Calculated properties

low-density amorphous InGaZnO4 (4.75 g/cm³), O atom (bonded to 2 In, 1 Ga and 1 Zn; 3.90 Å from the defect) at interstitial H (charge -1; as H on metal; nearest metals In at 1.8 Å, Ga at 2.8 Å, In at 3.1 Å, In at 3.1 Å and Zn at 3.2 Å)
functional: LAK on r²SCAN geometries
remark: such values missed their lab check; a learned potential made the glass; usually not the lowest form at this charge
nuclear quadrupole coupling constant C_Q of ¹⁷O: -2.13 MHz